[TASK] CaNd2ZrN4 (Fmm2) (remark: 4f levels left out): calculated difference between the minimum direct gap and the fundamental gap with the TASK functional = 0.00 eV
[TASK] Ca2Ti3O8 (C2/m): calculated difference between the minimum direct gap and the fundamental gap with the TASK functional = 0.18 eV
[TASK] 1T-PtS2 (P-3m1): calculated difference between the minimum direct gap and the fundamental gap with the TASK functional = 0.24 eV
[TASK] MgCdTeS (P3m1): calculated difference between the minimum direct gap and the fundamental gap with the TASK functional = 0.00 eV
[TASK] Li3HoP2 (P-3m1) (remark: 4f levels left out): calculated difference between the minimum direct gap and the fundamental gap with the TASK functional = 1.06 eV
[TASK] orthorhombic lithium gallium disulfide: calculated difference between the minimum direct gap and the fundamental gap with the TASK functional = 0.06 eV
[TASK] K2SrCdP2 (Pmc21): calculated difference between the minimum direct gap and the fundamental gap with the TASK functional = 0.02 eV
[TASK] AgCd2AlTe4 (I-42m): calculated difference between the minimum direct gap and the fundamental gap with the TASK functional = 0.00 eV
[TASK] KPd2O3 (R-3m): calculated difference between the minimum direct gap and the fundamental gap with the TASK functional = 0.28 eV
[TASK] Rb4TeO5 (I4): calculated difference between the minimum direct gap and the fundamental gap with the TASK functional = 0.00 eV
[TASK] LiRa3Ti5Ta3O21 (Cmc21): calculated difference between the minimum direct gap and the fundamental gap with the TASK functional = 0.00 eV
[TASK] orthorhombic tin(II) tungstate: calculated difference between the minimum direct gap and the fundamental gap with the TASK functional = 0.04 eV
[TASK] zircon-type terbium orthoarsenate (remark: 4f levels left out): calculated difference between the minimum direct gap and the fundamental gap with the TASK functional = 0.00 eV
[TASK] pyrite-type GeN2: calculated difference between the minimum direct gap and the fundamental gap with the TASK functional = 0.47 eV
[TASK] Zn4Ta2O9 (P-3c1): calculated difference between the minimum direct gap and the fundamental gap with the TASK functional = 0.07 eV
[TASK] AgCd2InS4 (Pmn21): calculated difference between the minimum direct gap and the fundamental gap with the TASK functional = 0.00 eV
[TASK] MgCdZn2Te4 (I-4): calculated difference between the minimum direct gap and the fundamental gap with the TASK functional = 0.00 eV
[TASK] Ca2GeSe2S2 (Ama2): calculated difference between the minimum direct gap and the fundamental gap with the TASK functional = 0.00 eV
[TASK] Au2S3 (C2): calculated difference between the minimum direct gap and the fundamental gap with the TASK functional = 0.15 eV
[TASK] Ba4SrO5 (I4/m): calculated difference between the minimum direct gap and the fundamental gap with the TASK functional = 0.00 eV
[TASK] SrCu2O2 (I41/amd): calculated difference between the minimum direct gap and the fundamental gap with the TASK functional = 0.00 eV
[TASK] chalcopyrite BeSnAs2 (I-42d): calculated difference between the minimum direct gap and the fundamental gap with the TASK functional = 0.24 eV
[TASK] GeSe2 (P-3m1): calculated difference between the minimum direct gap and the fundamental gap with the TASK functional = 0.71 eV
[TASK] MgZnS2 (P-4m2): calculated difference between the minimum direct gap and the fundamental gap with the TASK functional = 0.00 eV